formula & space group & system & theory & wavenumber below which vibrational modes carry 50% of the heat current [cm⁻¹] & wavenumber below which vibrational modes carry 90% of the heat current [cm⁻¹] \\
\hline
Ba2VS3F2 & Pnma & at 600 K & r2SCAN & 39 & 113 \\
Mg3BN3 & P63/m & at 300 K & r2SCAN & 109 & 266 \\
monoclinic EuMoO$_{4}$F & P2$_{1}$/c, no. 14 & at a temperature of 300 K & r2SCAN & 43 & 217 \\
BZBP & Pmn2$_1$ & at T = 600 K & r2SCAN & 50 & 615 \\
monoclinic MnPO$_{4}$ & C2/c, no. 15 & at a temperature of 600 K & r²SCAN+U & 84 & 313 \\
hexagonal Sm$_{3}$MnGaS$_{7}$ & P6$_{3}$, no. 173 & at a temperature of 300 K & r2SCAN & 35 & 74 \\
Na3MoO3F3 & R3 & at 300 K & r2SCAN & 55 & 180 \\
monoclinic AlNbO$_{4}$ & - & at a temperature of 300 K & r2SCAN & 78 & 230 \\
orthorhombic YWN$_{3}$ & Ama2, no. 40 & at a temperature of 600 K & r2SCAN & 60 & 216 \\
cubic ordered Hf$_{0.25}$Ti$_{0.75}$N & Pm-3m, no. 221 & at a temperature of 300 K & r2SCAN & 104 & 187 \\
hexagonal LuInO$_{3}$ & P6$_{3}$cm, no. 185 & at a temperature of 600 K & r2SCAN & 50 & 125 \\
Nd2O2S & P-3m1 & at 300 K & r2SCAN & 65 & 140 \\
tetragonal GdVO$_{4}$ & P4/nbm, no. 125 & at a temperature of 600 K & r2SCAN & 78 & 404 \\
orthorhombic ZnMnScS$_{4}$ & Imma, no. 74 & at a temperature of 300 K & r2SCAN & 47 & 136 \\
Na4Al3Ge3O12Br & P-43n & at 600 K & r2SCAN & 34 & 112 \\
TiTaV2O6 & P1 & at 600 K & r²SCAN+U & 64 & 189 \\